- In6NPAs4 (C2), neutral P_As (site 2 of 4), 36-atom simulation cell, with respect to the elemental phases: hybrid DFT (HSE06) (remark: doubtful: it includes the strain energy of another functional's geometry) E_f 0.1 eV
- ZrTi2Pt9 (P-3m1): TPSS calculated VBM–CBM gap 0.0 eV
- TiNi5 (Cmmm): EAM (force field) bulk modulus B0 158 GPa
- yttrium scandate (YScO3) (R-3), (10-11) facet, 4.5 Å slab: HSE03+SOC calculated VBM–CBM gap 3.5 eV [experiment: YScO3 (phase not stated): band gap 5.8 eV (film, co-sputtered on Ge)]
- ordered Zr0.2Ti0.8Fe (P4/mmm), (110) facet, 4.2 Å slab: DFT (r2SCAN) (remark: doubtful) magnetization M 0.4 Bohr magnetons per atom
- MgZrZn2 (Fm-3m): DFT (r2SCAN) a-axis lattice constant 6.536 Å, mass per unit volume 5.859 g/cm^3, average nearest-neighbor distance 2.830 Å, shortest interatomic contact 2.830 Å
- ordered Cd0.8Hg0.2O (C2/m), (100) facet, 9.6 Å slab: optPBE-vdW (remark: doubtful: it includes the strain energy of another functional's geometry) surface energy per unit area 1.6 J/m²
- Ba6Ni5O15 (R32), Pt_Ni (site 2 of 3), 1 out of 5: AM05 (remark: doubtful: it includes the strain energy of another functional's geometry) substitution energy 0.4 eV
- ZrTaIr2Si2 (P21/m), Ge_Si (9-fold site), 1 out of 8: MS0 mean density of states in a window of roughly ±0.4 eV centred on EF 0.459 states/eV per atom
- CaHOAt (C2/m), (010) facet, 10.4 Å slab: hybrid DFT (HSE06) calculated minimum direct energy gap 4.081 eV
- MgFe4Sn6 (I-42m), (100) surface, 9.8 Å film: BEEF-vdW mean density of states in a window of roughly ±0.2 eV centred on EF 0.757 states/eV per atom, maximum local spin moment 2.577 μ_B
- Nb8Ir (I4/mmm), (110) surface, 6.8 Å film: hybrid DFT (HSE06) mean density of states in a window of roughly ±0.2 eV centred on EF 0.769 states/eV per atom
- In2Al4P5Sb (P3m1), neutral P_In (next to 4 P), 36 atoms/cell: sX-LDA calculated maximum gap around the Fermi energy 0.249 eV, calculated highest occupied to lowest unoccupied eigenvalue gap 0.249 eV
- HfV2SnS8 (Pm), nanosheet, layer count 2: HSE06+D3(BJ) magnetization M 0.2 Bohr magnetons per atom
- Pt3Cu2 (P4/m), neutral v_Pt (next to 6 Cu and 6 Pt), 30 atoms/cell: r2SCAN+SOC mean density of states in a window of roughly ±0.4 eV centred on EF 0.864 states/eV per atom
- Co3PtPd (R3m): DFT-PBEsol (remark: without LO-TO splitting) highest-frequency Γ mode without LO–TO splitting 296 1/cm
- In4GaPAs4 (Cm): DFT-PBEsol (remark: without LO-TO splitting) highest-frequency Γ mode without LO–TO splitting 330 1/cm
- RbBS3 (P21/c): r2SCANh calculated maximum gap around the Fermi energy 3.425 eV, calculated highest occupied to lowest unoccupied eigenvalue gap 3.425 eV
- sodium aurate (NaAuO2) (Cmcm), (100) facet, 7.2 Å slab: HISS calculated minimum direct energy gap 4.172 eV
- Mg2ZrTiO6 (R3): DD-r2SCANH lowest photon energy hν with α ≥ 10 μm⁻¹ 6.233 eV, R(589 nm) 10.68 %, RI at 589 nm 1.971, 589 nm extinction coefficient 0.000, RI at 193 nm 3.017, 193 nm extinction coefficient 0.485
- stannite Cu2CdSnTe4, P_Te, 1 out of 16: DFT-PBEsol substitution energy 0.5 eV
- ScVP2O8 (C2/m): PBEsol+DMFT maximum PM-phase persistent d-shell moment 1.974 μ_B, largest equal-time local magnetic moment of any d shell 2.156 μ_B
- LaZn5Ga7 (C2), neutral v_Zn (next to 7 Ga and 3 Zn), 26 atoms/cell: HSEsol mean density of states in a window of roughly ±0.4 eV centred on EF 0.293 states/eV per atom
- Rb2OsF2Cl4 (C2/m): DFT (r2SCAN) a-axis lattice constant 11.23 Å, unit-cell parameter b 7.040 Å, c lattice constant 5.670 Å